PbPd2As2 (P4/nmm, tetragonal) by DFT-PBE => length of lattice vector a 4.414 angstrom, lattice parameter c 10.42 angstrom